Calculated properties

According to HSE12s, ordered Mg0.25Hg0.25Zn0.5Te0.25Se0.75 [Cm] (+3% (001) biaxial strain) has a calculated direct gap Eg,dir of 1.796 eV.